{"formula": "Pt3S3TeSe2", "sg": "Cm", "case": "+1.6% biaxial (001) strain at constant perpendicular cell length", "xc": "WC", "density of states within about 0.2 eV of the Fermi level [states/eV per atom]": 0.159}
{"formula": "La2NiAlO6", "sg": "R-3", "xc": "DFT (LDA)", "density of states within about 0.2 eV of the Fermi level [states/eV per atom]": 0.298, "spin polarisation near the Fermi level [%]": 97.58, "largest spin moment on one atom [μB]": 0.739}
{"formula": "PtLi8", "sg": "I4/mmm", "xc": "DFT-PBEsol", "density of states within about 0.2 eV of the Fermi level [states/eV per atom]": 0.398}
{"formula": "Cu2FeSnS4", "sg": "I-42m", "xc": "DFT-PBEsol", "remark": "not the ground state", "density of states within about 0.2 eV of the Fermi level [states/eV per atom]": 0.400, "spin polarisation near the Fermi level [%]": -51.12, "largest spin moment on one atom [μB]": 2.969}
{"formula": "Mg2Cu", "sg": "P-3m1", "xc": "vdW-DF2", "density of states within about 0.2 eV of the Fermi level [states/eV per atom]": 0.365}
{"formula": "Mg4CuGa", "sg": "I422", "case": "at p = 6 GPa", "xc": "DFT-PBEsol", "density of states within about 0.2 eV of the Fermi level [states/eV per atom]": 0.365}
{"formula": "YSc2Sb3", "sg": "I4/mmm", "xc": "vdW-DF3-opt1", "density of states within about 0.2 eV of the Fermi level [states/eV per atom]": 0.169}
{"formula": "Ge3Si2C", "sg": "P3m1", "xc": "AM05", "density of states within about 0.2 eV of the Fermi level [states/eV per atom]": 0.133}
{"formula": "Ti6MoFe", "sg": "I4/mmm", "case": "+2.25% axial strain in the [001] direction", "xc": "DFT-r2SCAN", "density of states within about 0.2 eV of the Fermi level [states/eV per atom]": 1.236, "energy relative to the unstrained cell [meV/atom]": 2.999, "uniaxial stress, positive in tension [GPa]": 3.078}
{"formula": "In3As2Sb", "sg": "Immm", "xc": "DFT-PBEsol", "density of states within about 0.2 eV of the Fermi level [states/eV per atom]": 0.533}
{"formula": "CoGe", "sg": "F-43m", "xc": "r2SCAN+rVV10", "density of states within about 0.2 eV of the Fermi level [states/eV per atom]": 0.575, "mean Fermi velocity [10⁵ m/s]": 5.261, "energy relative to the C2/m structure [meV/atom]": 771.9}
{"formula": "Ta2Mn3Co", "sg": "R-3m", "xc": "DFT-r2SCAN", "density of states within about 0.2 eV of the Fermi level [states/eV per atom]": 0.986}
{"formula": "NbCoNO", "sg": "P4/nmm", "xc": "DFT-PBEsol", "density of states within about 0.2 eV of the Fermi level [states/eV per atom]": 0.415}
{"formula": "GdPdGa", "sg": "P-62m", "xc": "HISS", "density of states within about 0.2 eV of the Fermi level [states/eV per atom]": 0.432, "spin polarisation near the Fermi level [%]": -6.63, "largest spin moment on one atom [μB]": 7.204}
{"formula": "Co2NiAl5", "sg": "I4mm", "xc": "DFT-r2SCAN", "density of states within about 0.2 eV of the Fermi level [states/eV per atom]": 0.510}
{"formula": "FePt4Zn", "sg": "P4/mmm", "xc": "SCAN+rVV10", "density of states within about 0.2 eV of the Fermi level [states/eV per atom]": 0.492, "spin polarisation near the Fermi level [%]": -26.93, "largest spin moment on one atom [μB]": 3.269}
{"formula": "Co2AlSn2", "sg": "P-3m1", "case": "+1% equibiaxial strain in (10-10)", "xc": "DFT-PBEsol", "density of states within about 0.2 eV of the Fermi level [states/eV per atom]": 0.353, "energy relative to the unstrained cell [meV/atom]": 2.391, "mean in-plane stress, positive in tension [GPa]": 2.440}
{"formula": "NbW2Pt2Al4", "sg": "C222", "case": "at 4 GPa", "xc": "rVV10", "density of states within about 0.2 eV of the Fermi level [states/eV per atom]": 0.689}
{"formula": "Sr2Pt3Sb4", "sg": "P-4m2", "xc": "DFT-r2SCAN", "density of states within about 0.2 eV of the Fermi level [states/eV per atom]": 0.398}
{"formula": "InPbTe2", "sg": "P4/mmm", "case": "same cell size and shape as InGeTe2", "xc": "DFT-PBEsol", "density of states within about 0.2 eV of the Fermi level [states/eV per atom]": 0.373, "mean Fermi velocity [10⁵ m/s]": 6.589}
{"formula": "V2Cr2C3", "sg": "C2/m", "case": "+1% equibiaxial strain in (001)", "xc": "DFT-r2SCAN", "density of states within about 0.2 eV of the Fermi level [states/eV per atom]": 0.656, "energy relative to the unstrained cell [meV/atom]": 3.011, "mean in-plane stress, positive in tension [GPa]": 4.968}
{"formula": "CaPt2ZnSn", "sg": "P4/nmm", "xc": "r2SCAN-L", "density of states within about 0.2 eV of the Fermi level [states/eV per atom]": 0.527}
{"formula": "Mn6Si", "sg": "R-3m", "xc": "DFT (LDA)", "density of states within about 0.2 eV of the Fermi level [states/eV per atom]": 1.534, "spin polarisation near the Fermi level [%]": 46.66, "largest spin moment on one atom [μB]": 1.358}
{"formula": "TiCuAl2", "sg": "P4/mmm", "xc": "DFT-HSE06", "density of states within about 0.2 eV of the Fermi level [states/eV per atom]": 0.310, "mean Fermi velocity [10⁵ m/s]": 6.383}
{"formula": "TaAgCu", "sg": "P4/nmm", "case": "-1.5% axial strain in the [100] direction", "xc": "PBEsol+SOC", "density of states within about 0.2 eV of the Fermi level [states/eV per atom]": 0.405}
{"formula": "V4InAlC2", "sg": "P-6m2", "case": "at p = 6 GPa", "xc": "DFT-PBEsol", "density of states within about 0.2 eV of the Fermi level [states/eV per atom]": 0.578}
{"formula": "Ni7Sn", "sg": "P-6m2", "xc": "DFT-PBEsol", "density of states within about 0.2 eV of the Fermi level [states/eV per atom]": 1.578, "spin polarisation near the Fermi level [%]": -60.25, "largest spin moment on one atom [μB]": 0.552, "magnetocrystalline anisotropy (positive for an easy axis) [meV/atom]": 0.005, "magnetocrystalline anisotropy per volume (positive for an easy axis) [MJ/m³]": 0.064, "orbital moment of the most magnetic element [μB]": 0.030}
{"formula": "Ta2PdSb3", "sg": "P-4m2", "case": "same cell size and shape as Hf2PdSb3", "xc": "DFT-r2SCAN", "density of states within about 0.2 eV of the Fermi level [states/eV per atom]": 0.703, "shear modulus (Hill average) [GPa]": 45.72, "Young's modulus (Hill average) [GPa]": 118.1, "elastic constant C11 [GPa]": 134.1, "elastic constant C12 [GPa]": 73.18, "elastic constant C13 [GPa]": 66.74}
{"formula": "PdPt2AsTe", "sg": "P21/m", "xc": "SG4", "density of states within about 0.2 eV of the Fermi level [states/eV per atom]": 0.486}
{"formula": "PtCo3Ni", "sg": "R3m", "case": "-0.75% axial strain in the [010] direction", "xc": "DFT-r2SCAN", "density of states within about 0.2 eV of the Fermi level [states/eV per atom]": 0.945, "spin polarisation near the Fermi level [%]": -71.15, "largest spin moment on one atom [μB]": 1.956}
{"formula": "TiPt2Al5", "sg": "I4/mmm", "case": "+1.2% uniaxial strain along [100]", "xc": "DFT (LDA)", "density of states within about 0.2 eV of the Fermi level [states/eV per atom]": 0.313}
{"formula": "Y2Pt3PdAl2", "sg": "P3m1", "xc": "HSE12s", "density of states within about 0.2 eV of the Fermi level [states/eV per atom]": 0.463}